crystal  system  method  remark  result
Co(CH$_2$CHCH$_2$)(CO)$_3$ + Si$_2$H$_6$ → Co(SiH$_3$)(CO)$_3$ + SiH$_3$CH$_2$CHCH$_2$ (silylation, gas phase)  -  r2SCAN-D4//ωB97X-D3(BJ)  not checked against measurements; part of the path wasn't followed, so the barrier may be higher  enthalpy of the singlet transition state relative to the separated reactants at 298 K 87.0 kJ/mol
a-InGaZnO (In:Ga:Zn = 5:1:3)  O atom (bonded to 3 In and 1 Zn; 3.99 Å from the defect) at interstitial H (charge -1; as H on metal; nearest metals In at 1.9 Å, In at 1.9 Å, In at 2.5 Å, In at 2.8 Å and Zn at 3.3 Å)  HSE06 on r2SCAN geometries  such values missed their lab check; a learned potential made the glass; usually not the lowest form at this charge  electric quadrupole coupling constant C_Q of the O-17 nucleus 2.92 MHz
near-interface Ge dangling bond (back bonds: 2 Ge, 1 O) in SiO$_2$ on Ge(001)  0.6 Å into the Ge from interface 1, total charge 0, reaction: Ge• + H2O → Ge-OH + H  r2SCAN  one path at one site in one model; the bonds that change differ from those named; the released atom ends up bonded, not free; not checked against measurements  activation energy for the reverse reaction, E$_a$,r 0.26 eV
β-Si$_3$N$_4$  substitutional rhenium on the silicon site (Re$_{\mathrm{Si}}$), charge -1, atom: Si with 4 N at 1.66 to 1.76 Å, 3.0 Å from the defect  PBEsol ΔSCF on r2SCAN geometries  such values missed their lab check; the frozen core may make Si's shifts 10 to 20% too large  Si 2p XPS chemical shift relative to the defect-free host -0.99 eV
aqueous conversion of [Ru(C4H13N3)(H2O)3]³⁺ (octahedral, doublet, ligand bound by 3 amine N) to [Ru(C4H14N3)(OH)(H2O)3]³⁺ (octahedral, doublet, ligand bound by 2 amine N, protonated at amine N)  balanced by liquid water; ligand, in any protonation state: diethylenetriamine  r2SCAN-D4/SMD//B3LYP-D4 with no outer waters  not checked against measurements  change in standard Gibbs free energy at 25 °C 4.1 kJ/mol
a-InGaZnO (In:Ga:Zn = 3:1:2)  O atom (neighbours Zn at 1.87 Å (which has 3 O), Ga at 1.87 Å (5 O), In at 2.08 Å (5 O); 2.66 Å from the defect) at an O vacancy holding one H (charge +1; as H on metal; the missing O was bonded to 3 In and 1 Zn; nearest metals Zn at 2.0 Å, In at 2.2 Å, In at 2.5 Å, In at 2.5 Å and In at 3.6 Å)  HSE06 ΔSCF on r2SCAN geometries  not checked against measurements; a learned potential made the glass; without the cell's charged background, about 0.2 eV higher per unit of positive charge  O 1s BE shift vs. mean O BE of the defect-free film 0.06 eV
GaN(0001), with three F for every four top Ga atoms  surface Ga atom (bonded to 3 N and F; 1.8 Å below the surface's top heavy atom; one of 6 alike)  HSE06 ΔSCF on r2SCAN+rVV10 geometries  its lab check passed, but had no case like this; the slab has an unscreened polarization field; its calibration, in a metal, may not carry over  Ga 2p3/2 binding energy (referenced to the vacuum level, calibrated to one measured line) 1124.71 eV
H-covered Si(110)  band of the bend of GeH bonded to three Si (2 modes per cell) at the reacting site before the step H* + H* → H2(g) (at two bonded surface atoms (Si-H and Ge-H)), 1.3 nm² cell  rev-vdW-DF2  -  intensity-weighted ⟨ν̃_harm⟩ 561 cm⁻¹
Si adatom on the Hf/Si-terminated (001) surface of FeB-type HfSi  bulk-terminated, minimum-surface-energy termination  r2SCAN  this method missed its lab check on pure metals' adatoms; a lower path may exist; this ideal face wouldn't be stable in equilibrium  migration barrier across [010] 1.93 eV
O$_2$ molecule at an interstitial site in amorphous InGaZnO with an In:Ga:Zn ratio of 1:4:1  at a void-edge site hosting molecular O$_2$ (S = 1) at q = 0, neither O coordinated to a metal  HISS  a learned potential made the glass; not checked against measurements, and a related check on crystals missed; one site in one model  effective correlation energy U_eff 0.56 eV
gas-phase reaction Ru(dmbd)(CO)2 + SiH3NHSiH3 → RuH(N(SiH3)2)(dmbd)(CO)2  second reactant: a molecular model of an imide bridge; surface modeled: silicon nitride; dmbd: 2,3-dimethylbutadiene  r2SCAN-D4//ωB97X-D3(BJ)  not checked against measurements; the new group bends back onto the metal, which a surface may not allow  ΔH of reaction at 298 K -12.6 kJ/mol
gaseous HF  name: hydrogen fluoride  PBE0-D3(BJ)//ωB97X-D3(BJ)  not checked against measurements  adiabatic ionization potential 15.84 eV